DFT results

[DFT-PBEsol] W (space group Im-3m, no. 229), step edge parallel to [0-11] (vicinal tilt toward (100)) between (211) terraces, non-reconstructed (311) vicinal slab, 1 ML step height, 7.3 Å terrace width (remark: such dipoles came out smaller than the few measured ones): dipole moment per step-edge period μ_step (positive for a work function decrease) = 0.211 D
[r2SCAN+rVV10 on rescaled PBEsol geometries] Ir (space group Fm-3m, no. 225), [001]-oriented step edge on the (110) face, non-reconstructed (430) vicinal slab, 1 ML step height, 9.5 Å terrace width (remark: rough, as it depends on the slab's thickness; such dipoles came out smaller than the few measured ones): dipole moment per step-edge period μ_step (positive for a work function decrease) = 0.010 D